DFT results

| formula | case | theory | result |
|---|---|---|---|
| clean (001) surface of germanium with 2×1 periodicity | reaction GeCl2(g) → GeCl2* (addition to dangling bonds; the Ge atom bridges the two sites) at neighbouring atoms of two dimers in one row (bare Ge and bare Ge), 2.56 nm² cell | r²SCAN+rVV10 | length of the shorter of the two new Ge–Ge bonds in the product 2.56 Å; final-state Ge–Ge bond length for the longer of the two newly formed bonds 2.57 Å |
| H-covered Si(001)-2×1 | reaction Ge2H6(g) + H* → GeH3* + GeH4(g) (exchange with a surface group; the molecule's Ge atom gives one of its own H atoms to the leaving group, and takes the surface's) at a surface Ge atom next to Ge, 2.36 nm² cell | r²SCAN+rVV10 | bond distance of the new Ge-Ge bond in the product state 2.42 Å; d(Ge-H) of the new bond, product 1.53 Å |